Calculated properties

Compound, Symmetry, Theory, Result
monoclinic Ca2Pd3As2, "C2/m, no. 12", r2SCAN, Ca 3d partial density of states at the Fermi level per eV per Ca atom 0.34; Pd 4d partial density of states at the Fermi level per eV per Pd atom 0.27; As 4s partial density of states at the Fermi level per eV per As atom 0.054; As 4p partial density of states at the Fermi level per eV per As atom 0.45
Sc6Ni2Au, Immm, r2SCAN, Sc 3d partial density of states at the Fermi level per eV per Sc atom 1.06; Ni 3d partial density of states at the Fermi level per eV per Ni atom 0.33; Au 5d partial density of states at the Fermi level per eV per Au atom 0.084
PtAu2Zn, P4mm, r2SCAN, Pt 5d partial density of states at the Fermi level per eV per Pt atom 0.30; Au 5d partial density of states at the Fermi level per eV per Au atom 0.085; Zn 3d partial density of states at the Fermi level per eV per Zn atom 0.008
hexagonal Ho2Ni12P7, "P-6, no. 174", r2SCAN, Ho 5d partial density of states at the Fermi level per eV per Ho atom 0.40; Ni 3d partial density of states at the Fermi level per eV per Ni atom 0.54; P 3p partial density of states at the Fermi level per eV per P atom 0.28
cubic RuPdAs, "F-43m, no. 216", r2SCAN, Ru 4d partial density of states at the Fermi level per eV per Ru atom 0.83; Pd 4d partial density of states at the Fermi level per eV per Pd atom 0.19; As 4s partial density of states at the Fermi level per eV per As atom 0.036; As 4p partial density of states at the Fermi level per eV per As atom 0.13
Y3FeGa3Ge2, P-62m, r2SCAN, Y 4d partial density of states at the Fermi level per eV per Y atom 0.19; Fe 3d partial density of states at the Fermi level per eV per Fe atom 0.65; Ga 4s partial density of states at the Fermi level per eV per Ga atom 0.007; Ga 4p partial density of states at the Fermi level per eV per Ga atom 0.043; Ge 4s partial density of states at the Fermi level per eV per Ge atom 0.001; Ge 4p partial density of states at the Fermi level per eV per Ge atom 0.061
monoclinic HfMoSb4, "Cm, no. 8", r2SCAN, Hf 5d partial density of states at the Fermi level per eV per Hf atom 0.11; Mo 4d partial density of states at the Fermi level per eV per Mo atom 0.13; Sb 5s partial density of states at the Fermi level per eV per Sb atom 0.004; Sb 5p partial density of states at the Fermi level per eV per Sb atom 0.038
ZrPd2Zn3, P6/mmm, r2SCAN, Zr 4d partial density of states at the Fermi level per eV per Zr atom 1.78; Pd 4d partial density of states at the Fermi level per eV per Pd atom 0.21; Zn 3d partial density of states at the Fermi level per eV per Zn atom 0.013
tetragonal Mg3Ag2Bi, "P4/mmm, no. 123", r2SCAN, Ag 4d partial density of states at the Fermi level per eV per Ag atom 0.022; Bi 6s partial density of states at the Fermi level per eV per Bi atom 0.022; Bi 6p partial density of states at the Fermi level per eV per Bi atom 0.40
La2NiPdGe4, Amm2, r2SCAN, La 5d partial density of states at the Fermi level per eV per La atom 0.47; La 4f partial density of states at the Fermi level per eV per La atom 0.090; Ni 3d partial density of states at the Fermi level per eV per Ni atom 0.50; Pd 4d partial density of states at the Fermi level per eV per Pd atom 0.24; Ge 4s partial density of states at the Fermi level per eV per Ge atom 0.054; Ge 4p partial density of states at the Fermi level per eV per Ge atom 0.29
tetragonal HfMnAl2, "P4/mmm, no. 123", r2SCAN, Hf 5d partial density of states at the Fermi level per eV per Hf atom 0.54; Mn 3d partial density of states at the Fermi level per eV per Mn atom 0.55; Al 3p partial density of states at the Fermi level per eV per Al atom 0.13
monoclinic ruthenium monosilicide, "P2_1/c, no. 14", r2SCAN, Ru 4d partial density of states at the Fermi level per eV per Ru atom 0.68; Si 3p partial density of states at the Fermi level per eV per Si atom 0.17
hexagonal Re3Tc, "P6_3/mmc, no. 194", r2SCAN, Re 5d partial density of states at the Fermi level per eV per Re atom 0.66; Tc 4d partial density of states at the Fermi level per eV per Tc atom 0.78
monoclinic La4Y5Sc2, "C2/m, no. 12", r2SCAN, La 5d partial density of states at the Fermi level per eV per La atom 1.10; La 4f partial density of states at the Fermi level per eV per La atom 0.14; Y 4d partial density of states at the Fermi level per eV per Y atom 1.26; Sc 3d partial density of states at the Fermi level per eV per Sc atom 1.44
SrPt2Al3, C2/m, r2SCAN, Sr 4d partial density of states at the Fermi level per eV per Sr atom 0.30; Pt 5d partial density of states at the Fermi level per eV per Pt atom 0.18; Al 3p partial density of states at the Fermi level per eV per Al atom 0.32
monoclinic Sc5TiAs6, "C2/m, no. 12", r2SCAN, Sc 3d partial density of states at the Fermi level per eV per Sc atom 0.25; Ti 3d partial density of states at the Fermi level per eV per Ti atom 1.05; As 4s partial density of states at the Fermi level per eV per As atom 0.002; As 4p partial density of states at the Fermi level per eV per As atom 0.077
monoclinic Ag4Al7, "C2/m, no. 12", r2SCAN, Ag 4d partial density of states at the Fermi level per eV per Ag atom 0.056; Al 3p partial density of states at the Fermi level per eV per Al atom 0.26
ScMgZn11, C2/m, r2SCAN, Sc 3d partial density of states at the Fermi level per eV per Sc atom 0.72; Zn 3d partial density of states at the Fermi level per eV per Zn atom 0.005
trigonal CaTiPt2Ga2, "P-3m1, no. 164", r2SCAN, Ca 3d partial density of states at the Fermi level per eV per Ca atom 0.20; Ti 3d partial density of states at the Fermi level per eV per Ti atom 1.19; Pt 5d partial density of states at the Fermi level per eV per Pt atom 0.29; Ga 4s partial density of states at the Fermi level per eV per Ga atom 0.015; Ga 4p partial density of states at the Fermi level per eV per Ga atom 0.50
Ba2SrYSe4, P2/m, r²SCAN+rVV10, Ba 5d partial density of states at the Fermi level per eV per Ba atom 0.46; Sr 4d partial density of states at the Fermi level per eV per Sr atom 0.21; Y 4d partial density of states at the Fermi level per eV per Y atom 0.70; Se 4p partial density of states at the Fermi level per eV per Se atom 0.034
orthorhombic CaZn5, "Cmcm, no. 63", r2SCAN, Ca 3d partial density of states at the Fermi level per eV per Ca atom 0.57; Zn 3d partial density of states at the Fermi level per eV per Zn atom 0.006
monoclinic DyPt8P2, "C2/m, no. 12", r2SCAN, Dy 5d partial density of states at the Fermi level per eV per Dy atom 0.27; Pt 5d partial density of states at the Fermi level per eV per Pt atom 0.37; P 3p partial density of states at the Fermi level per eV per P atom 0.22
orthorhombic BaRh3Pb6, "Cmcm, no. 63", r2SCAN, Ba 5d partial density of states at the Fermi level per eV per Ba atom 0.33; Rh 4d partial density of states at the Fermi level per eV per Rh atom 0.51; Pb 6s partial density of states at the Fermi level per eV per Pb atom 0.056; Pb 6p partial density of states at the Fermi level per eV per Pb atom 0.31
hexagonal SrAl5, "P6/mmm, no. 191", r2SCAN, Sr 4d partial density of states at the Fermi level per eV per Sr atom 0.35; Al 3p partial density of states at the Fermi level per eV per Al atom 0.28